Computed values

HSE predicts that a (100)-cut slab of W$_8$Nb (about 10 Å thick, with Ta for the outermost W) (remark: doubtful) has a density of states within about 0.2 eV of the Fermi energy of 0.603 states/eV per atom. r²SCAN gives the (11$\bar{2}$0) face of PtB (platinum monoboride) (P$\bar{3}$m1) (7.7 Å film) a density of states within about 0.2 eV of the Fermi energy of 0.232 states/eV per atom. GGA-PBEsol gives a (100)-cut slab of SnInRh$_2$ (about 9 Å thick ({110} on the underlying cubic axes)) a density of states within about 0.2 eV of the Fermi energy of 0.566 states/eV per atom. HISS gives Ni$_3$GeSe$_4$ (I$\bar{4}$2m) a density of states within about 0.2 eV of the Fermi energy of 0.501 states/eV per atom.